Computed values

Q: What does DFT (PBEsol) give for Al solute at the (11-21)[1-100] symmetrical tilt grain boundary in hcp Ru (one solute atom per 0.84 nm²) (remark: the same calculation in r2SCAN missed its lab check)?
A: The segregation energy from a substitutional site in bulk Ru (negative if bound) (most stable site) is -0.60 eV.

Task: estimate the DFT (r2SCAN) result for Mg at the coincidence interface of Ru(0001) with β-Si3N4(0001) (one solute atom per 1.58 nm², matched at 25:3 surface cells, rotated by 30°, Si3N4 strained by 2.6% and 2.6%) (remark: not checked against measurements; an idealized interface, with no sites tried inside the Si3N4).
Answer: segregation energy from a substitutional site in bulk Ru (negative if bound) (most stable site) -2.02 eV